DFT results

| compound | space group | theory | volume [Å³ per atom] |
|---|---|---|---|
| cubic ZrCu2Ga | No. 225 | SevenNet-0 (machine-learned potential) | 15.3 |